Computed values

According to LDA on r2SCAN+rVV10 geometries, an m-Hf0.5Zr0.5O2 (111) slab in vacuum (P21/c, 8 cation layers) (Hf planes alternating with Zr planes, H2O coverage: 4 per 49 Å² cell on each face) (remark: not checked against measurements; sensitive to the arrangement of H) has a size of the vacuum-level shift from one face to the other of 0.13 eV.

At the LAK on r2SCAN geometries level, an O atom (neighbours Ga at 1.87 Å (which has 4 O), Zn at 2.00 Å (4 O), Zn at 2.13 Å (4 O), In at 2.22 Å (6 O); 2.42 Å from the defect) at interstitial H (charge -1; as H on metal; nearest metals Zn at 1.7 Å, Zn at 1.9 Å, In at 2.2 Å, Ga at 2.7 Å and Ga at 3.1 Å) in a-InGaZnO4 obtained at a quenching rate of 3 K ps⁻¹ (remark: such values missed their lab check; a learned potential made the glass; usually not the lowest form at this charge; includes a lasting rearrangement of the glass) shows an oxygen-17 quadrupolar coupling C_Q of -3.22 MHz and an asymmetry ηQ of the quadrupole coupling tensor of 0.84.

At the HSE06 ΔSCF on r2SCAN+rVV10 geometries level, a Nb atom (bonded to 5 F, and to O of the surface) of intact adsorbed NbF5 on α-cristobalite SiO2(101) slab with single (Q3) silanols at a coverage of 4.9 nm⁻² (surface concentration Γ = 0.61 nm⁻²) (remark: not checked against measurements; less sure, as electrons probably drifted into a level that the hole pulls down; less sure for a transition metal in a compound) shows a Nb 3d5/2 binding energy shift relative to Nb bonded to 5 F in gas-phase NbF5 of -1.21 eV.

According to RPBE on rescaled r2SCAN geometries, one additional Cl atom incorporated in an amorphous Ru50Ta50 matrix (in one cell, at the most stable site, with nearby atoms Ta 2.41, Ta 2.45, Ru 2.48, Ta 2.53, Ta 2.57, Ta 2.66 Å away, without zero-point energy) (remark: not checked against measurements; a learned potential made the glass) has a solution energy per atom at the most stable site relative to Cl2 gas of 1.18 eV.

At the ωB97M-V//ωB97X-D3(BJ) level, gaseous NbMe2⁺ (cation of: dimethylniobium) shows a ground state multiplicity M of 3.

According to HSE06 hybrid DFT, a substitutional strontium atom in diamond cubic Si (space group Fd-3m, cubic) has a minimum Sr–Si interatomic distance in charge state -2 of 2.97 Å and an off-center displacement of Sr (charge state -2) of 1.19 Å.

At the r2SCAN meta-GGA level, C at the coincidence interface of Ru(0001) with TiN(001) (one solute atom per 1.01 nm², matched at 16:11 surface cells, rotated by 4.3°, TiN strained by 3.1% and -0.2%) (remark: this method missed its lab check; an idealized interface, with no sites tried inside the TiN) shows a ΔW_sep per solute atom (Rice-Wang), solute on the TiN fracture surface, negative for embrittlement of 1.42 eV and a change in ideal work of separation per unit area on solute segregation, solute remaining on the TiN surface of 0.22 J/m².

According to r2SCAN meta-GGA, interstitial O in amorphous In-Zn oxide (In:Zn = 5:1) (at a site where it rests at charge 0 as a peroxide ion, with O bonded to In at 2.16 Å, In at 2.24 Å, and O bonded to In at 2.16 Å, In at 2.28 Å, Fermi level at the conduction band minimum, against ½O2) (remark: a learned potential made the glass; not checked against measurements, and a related check on crystals missed; one site in one model) has a defect formation energy, q = 0 of 0.44 eV.

At the harmonic transition-state theory on r2SCAN+rVV10//rev-vdW-DF2 level, the CH2CH* fragmentation step giving CH2* + CH* on an IrAl(110) slab with an Al/Ir mixed termination (remark: the same calculation in rev-vdW-DF2 missed its lab check on barriers) shows a lg(k_fwd/s⁻¹) at 200 °C of -2.0, a lg(k_fwd/s⁻¹) at 300 °C of 0.6, a lg(k_fwd/s⁻¹) at 400 °C of 2.5 and a log10(k_rev/s⁻¹) at 300 °C, per site at unit coverages of 5.8.

At the HSE06 on r2SCAN+rVV10 geometries level, a van der Waals stack of two oppositely oriented PtSe2 monolayers in the AbC AcB arrangement (under +2% biaxial strain, stacking listed bottom to top, anions in uppercase) (remark: not checked against measurements) shows a highest valence-band energy minus the top-side vacuum energy, at 0.21 of the way from the Γ point to the K point of -5.508 eV, a VBM weight on layer 1 from the bottom of 52 %, a VBM weight on layer 2 from the bottom of 48 %, a lowest conduction-band energy referred to the vacuum above (at 0.50 of the way from the zone centre to M) of -4.457 eV, a CBM weight on layer 1 from the bottom of 46 % and a CBM weight on layer 2 from the bottom of 55 %.

According to optB88-vdW//rev-vdW-DF2, the net ALD reaction Ti(C6H6)2(g) + 2/3 Si3H8(g) → TiSi2(s) + 8/3 H2(g) + 2 C6H6(g) (remark: this method missed its lab check, putting depositions too far uphill) has a reaction energy (electronic) of -1.78 eV, a free energy change of the reaction at 200 °C, 1 bar of each gas of -3.39 eV, a free energy change of the reaction at 300 °C, 1 bar of each gas of -3.70 eV and a free energy change of the reaction at 400 °C, 1 bar of each gas of -4.02 eV.

According to rev-vdW-DF2 on r2SCAN+rVV10 geometries, Na adatom on a free-standing 1T-HfS2 monolayer with a nearest-neighbour S divacancy across the layer, one vacancy in the top and one in the bottom face (remark: the same calculation in r2SCAN+rVV10 missed its lab check) has a binding energy at the global-minimum site with respect to the free atom, positive if bound of 2.03 eV, a relative energy of the permeation transition state (reference: isolated atom) of 0.28 eV, an energy relative to an adatom on the pristine sheet at its deepest site of 0.24 eV and a transition-state energy for passing through the sheet, relative to an adatom on the pristine sheet of 2.54 eV.

At the LAK + Boltzmann transport with a constant mean free path level, Li2AuSb (space group F-43m) (r2SCAN structure) (remark: the same calculation in r2SCAN missed its lab check; the lattice has imaginary phonons at 295 K in one or more functionals) shows an ordinary RH (295 K, B → 0) of -47.1 ×10⁻¹⁰ m³/C.

At the PBE0-D3(BJ)//ωB97X-D3(BJ) level, the reactant complex of the gas-phase abstraction Co(tmeda)Cl2 + CH3 → Co(tmeda)Cl + CH3Cl (triplet; tmeda: tetramethylethylenediamine) (remark: not checked against measurements; spin-contaminated) shows a relative enthalpy ΔH at 298 K (isolated reactants taken as zero) of -43.6 kJ mol⁻¹.

According to ωB97X-D3(BJ), gaseous ZnCl(OiPr)⁺ (doublet, cation of: chloro(isopropoxo)zinc) (remark: the ion is at best metastable) has an energy of zero-point vibrations of 2.643 eV.

According to PBE0-D3(BJ), the gas-phase reaction Be(NMe2)2 → Be(NMe2) + NMe2 has an initial-state Be-N bond length for the ligand that is lost of 1.508 Å, a total Wiberg-Mayer bond index to the leaving ligand of 0.50, a relaxed bond stiffness (inverse compliance) of the bond being cleaved of 437 N/m, a net charge on the dissociating ligand in the undissociated reactant from Bader analysis of -0.85 e and a ΔE_elec for dissociation into unrelaxed fragments of 419 kJ mol⁻¹.

At the RPBE//rev-vdW-DF2 level, a (111)-oriented surface of Rh2Si (space group Pnma, orthorhombic) (outer planes as cut: Si/Rh/Rh/Si at depths of 0.0/0.1/0.3/0.4 Å, axes: 5.5 × 3.9 × 7.4 Å) (remark: not checked against measurements) shows an E_surf (at mid-range chemical potentials) of 2.0 J/m².

According to ωB97M-V//ωB97X-D3(BJ), gaseous TaOCl2 (name: dichlorooxotantalum) has a Ta 5d contribution to the hole orbital after ionisation without geometry relaxation of 66 %, a Ta 6s contribution to the hole orbital after ionisation without geometry relaxation of 28 % and an RMS radius of the orbital vacated by vertical ionization of 1.4 Å.

According to transition-state theory with Eckart tunneling on r2SCAN-D4//ωB97X-D3(BJ), the gas-phase protolysis Rh(CH2CHCH2)3 + (CH3)2NNH2 → Rh(CH3N(CH3)NH)(CH2CHCH2)2 + CH3CHCH2 (remark: the same calculation in ωB97M-V missed its lab check on rates) has a log10 k_HPL at 100 °C (k in cm³/molecule/s) of -22.9, a log10 k_HPL at 200 °C (k in cm³/molecule/s) of -21.6, a log10 k_HPL at 300 °C (k in cm³/molecule/s) of -20.7 and a log10 k_HPL at 400 °C (k in cm³/molecule/s) of -20.1.

According to B2GP-PLYP-D3(BJ)//ωB97X-D3(BJ), the gas-phase dissociation In(hmds) → In + hmds (hmds: bis(trimethylsilyl)amido) (remark: not checked against measurements) has a bond dissociation energy at 0 K of 3.73 eV.

At the harmonic transition-state theory on rev-vdW-DF2 level, the reaction SiCl2N(CH3)2* → SiClN(CH3)2* + Cl* on Si-terminated ZrSi2(021) (axes c < a < b) (remark: this method missed its lab check on barriers; the barrier may be too low, as DFT didn't follow the whole path) shows a lg(k_fwd/s⁻¹) at 200 °C of 9.1, a lg(k_fwd/s⁻¹) at 300 °C of 9.5, a lg(k_fwd/s⁻¹) at 400 °C of 9.8 and a log10(k_rev/s⁻¹) at 300 °C, per site at unit coverages of 5.3.

According to r2SCAN+rVV10//rev-vdW-DF2, Mo(cyclo[CCHCHCHCH])Cp adsorbed on Si-terminated Mo3Si(110) (remark: the same calculation in rev-vdW-DF2 missed its lab check) has a ΔEf (vs. Mo(s), CH4(g), H2(g)) of 11.13 eV.

At the PW6B95-D3(BJ)//ωB97X-D3(BJ) level, the reactant complex of the gas-phase addition MoO2I2 + H2O → MoO(OH)2I2 (singlet) (remark: not checked against measurements) shows a relative enthalpy ΔH at 298 K (isolated reactants taken as zero) of -27.5 kJ mol⁻¹.

According to r2SCAN meta-GGA, a Ga atom (bonded to 4 O; 2.29 Å from the defect) at interstitial H (charge +1; as a hydroxyl; nearest metals Ga at 2.3 Å, Ga at 2.3 Å, Zn at 2.4 Å, Zn at 2.5 Å and In at 2.6 Å) in a-In–Ga–Zn–O with cation ratio In:Ga:Zn = 2:2:1 (remark: not checked against measurements; a learned potential made the glass; includes a lasting rearrangement of the glass; without the cell's charged background, about 0.2 eV higher per unit of positive charge; with the core hole its sign may differ) has an initial-state contribution to the Ga 1s binding energy shift from the average over Ga atoms in the defect-free film of 0.12 eV and an initial-state chemical shift of the Ga 1s XPS binding energy from the same atom's defect-free value of -0.04 eV.